crystal	space group	case	functional	remark	result
orthorhombic NaCuS2	Pnnm	-	HSE06	-	calculated minimum vertical gap between the valence and conduction bands 1.90 eV; calculated band gap including spin-orbit coupling 1.39 eV
monoclinic KNa3WO5	C2/m	-	r2SCAN	-	hole mass along the a-axis 3.2 m₀; m_h* (∥ b) 26 m₀
SrAg(CO3)2	C2/c	-	r2SCAN	-	rate of change of the band gap with pressure -38.7 meV/GPa; calculated band-gap deformation potential dE_g/d ln V 1.55 eV; calculated slope of the minimum direct gap vs. ln(V/V_0) 0.91 eV; logarithmic volume derivative of the magnetic moment 1.35; bulk modulus of elasticity 40.2 GPa
La3YRu2	C2/m	-	r2SCAN	-	real part of the dielectric constant at a wavelength of 633 nm 8.4; absorptive part ε_2 of the complex permittivity for 633 nm light 18
B2 LiMg	Pm-3m	-	r2SCAN	-	DOS at E_F 0.39 per eV per atom
rhombohedral IrPtCu2	R-3m	-	r2SCAN	-	DOS at E_F 0.89 per eV per atom
Tl2(SeO3)3	P21/c	-	r2SCAN+rVV10	-	average partial charge on thallium by Bader partitioning 1.74 e; average partial charge on selenium by Bader partitioning 2.09 e; average partial charge on oxygen by Bader partitioning -1.08 e
tetragonal RbPbCu2F8	I-4	-	r2SCAN	-	minimum copper–fluorine bond distance d_min 1.78 Å; minimum lead–fluorine bond distance d_min 2.44 Å; minimum rubidium–fluorine bond distance d_min 2.88 Å
monoclinic MnPO4	C2/c	-	r2SCAN+U	-	minimum phosphorus–oxygen bond distance d_min 1.50 Å; minimum manganese–oxygen bond distance d_min 1.83 Å
cubic ScMgCo4	F-43m	-	r2SCAN	-	nearest-neighbour Co–Co distance 2.42 Å; minimum magnesium–cobalt bond distance d_min 2.84 Å; minimum scandium–cobalt bond distance d_min 2.84 Å
trigonal BiRhS2	P3m1	-	r2SCAN+rVV10	-	S 3p electron count per atom (filled states) 4.4; occupied S 3p band centre relative to E_F -4.07 eV
tetragonal FePdPt2	P4/mmm	-	r2SCAN	-	ΔH_f -0.26 eV atom⁻¹
Ba4Fe2PtO10	Cmce	-	r2SCAN+U	-	μ_Fe 3.37 μ_B; μ_Pt -0.03 μ_B
KLiZnH4	P63	-	r2SCAN shifted to the HSE06 gap	-	refractive index n (λ → ∞) 1.69; electronic dielectric constant 2.84; real part of the complex refractive index at 589 nm 1.73; long-wavelength refractive-index anisotropy 0.001; birefringence at 589 nm 0.001; Abbe number 25
MnH2Br4	P-1	-	r2SCAN+U+rVV10	-	ΔH_f -0.66 eV atom⁻¹
triclinic NiW3(PO4)6	P1	-	r2SCAN+U	-	K_0 60 GPa
monoclinic K2Mg3O4	C2/c	-	r2SCAN	-	calculated minimum vertical gap between the valence and conduction bands 3.69 eV
orthorhombic PdPtSb	Pnma	-	r2SCAN	-	DOS at E_F 0.47 per eV per atom
rhombohedral MnCo2NiGa4	R-3m	-	r2SCAN	-	modulus of rigidity 51.0 GPa; Young modulus 138 GPa; Poisson ratio 0.35; mass density 8.54 g/cm³; bulk modulus of elasticity 157 GPa; universal anisotropy index A^U 3.3
LaMgCu2Ga2	P-3m1	-	r2SCAN	-	Ga 4s electron count per atom (filled states) 1.4; occupied Ga 4s band centre relative to E_F -6.37 eV; Ga 4p electron count per atom (filled states) 2.8; occupied Ga 4p band centre relative to E_F -2.31 eV
monoclinic NiVO4	Cm	-	r2SCAN+U	-	Curie temperature (Tc) 266 K; mean-field transition temperature T_MF 414 K; Weiss temperature θ_W 414 K; energy span of the magnon dispersion 408 meV; spin-wave exchange stiffness D 447 meV Å²; A_ex 3.0 pJ/m
orthorhombic Ca2CoRh4B4	Fmmm	-	r2SCAN	-	Ca 3d projected DOS at the Fermi level (states/eV per Ca atom) 0.14; Co 3d projected DOS at the Fermi level (states/eV per Co atom) 0.69; Rh 4d projected DOS at the Fermi level (states/eV per Rh atom) 0.32; B 2p projected DOS at the Fermi level (states/eV per B atom) 0.29
cubic GaRh5S8	F-43m	-	r2SCAN	-	mean Bader basin volume V_Bader of Ga 13.7 Å³; mean Bader basin volume V_Bader of Rh 15.1 Å³; mean Bader basin volume V_Bader of S 19.3 Å³
C16H18N2O3S	P-1	-	r2SCAN+rVV10	-	N 2p electron count per atom (filled states) 3.1; VBM-referenced center of mass of the occupied N 2p partial DOS -4.84 eV; S 3p electron count per atom (filled states) 3.9; VBM-referenced center of mass of the occupied S 3p partial DOS -2.73 eV
orthorhombic Ca2Pt9Al16	Immm	-	r2SCAN	-	plasma energy 4.18 eV; Fermi-surface rms average of v_F 5.87 ×10⁵ m/s; λ × ρ_0 18.3 ×10⁻¹⁶ Ω m²; smallest intraband plasma frequency 2.38 eV; plasma frequency along the direction where it is highest 5.82 eV; resistivity–mean free path product along the best axis 10.6 ×10⁻¹⁶ Ω m²
Mg6IrPt2	P-3m1	-	r2SCAN	-	density of states at the Fermi energy including spin-orbit interaction 0.34 per eV per atom; cohesive energy per atom with spin-orbit coupling (SOC) 3.50 eV atom⁻¹
La4Bi2SbSe	P2/m	121Sb Mössbauer spectrum	r2SCAN+rVV10	-	δ_IS (Sb, rel. to InSb) 1.11 mm/s; e²qQ for Sb -0.76 mm/s; zz component of the Sb electric-field-gradient tensor in its principal axis system 1.73 ×10²¹ V/m²; (V_xx − V_yy)/V_zz at the Sb site 0.73
tetragonal V5CrRu4	P4/mmm	-	r2SCAN	metallic, and in good metals electrons carry most of the heat	Pugh ratio (K/G) 2.04; longitudinal sound velocity 6.31 km s⁻¹; shear sound velocity 3.43 km s⁻¹; mean sound velocity v_m 3.83 km s⁻¹; characteristic Debye temperature Θ 482 K; minimum phonon thermal conductivity 1.3 W m-1 K-1
monoclinic TcI4	P2/c	-	HSE06	-	calculated band-gap energy 1.45 eV
BiAsS3	Pnma	-	r2SCAN+rVV10	-	Pugh ratio (K/G) 2.09; longitudinal sound velocity 2.94 km s⁻¹; shear sound velocity 1.59 km s⁻¹; mean sound velocity v_m 1.78 km s⁻¹; characteristic Debye temperature Θ 185 K; minimum phonon thermal conductivity 0.42 W m-1 K-1
FePd6Pt3	P21/m	-	r2SCAN	-	ΔH_f -0.09 eV atom⁻¹
tetragonal Hf3MoRu2	P4/mmm	-	r2SCAN	-	elastic tensor component C11 331 GPa; elastic tensor component C12 143 GPa; elastic tensor component C13 116 GPa; elastic tensor component C33 339 GPa; elastic tensor component C44 80.2 GPa; elastic tensor component C66 78.3 GPa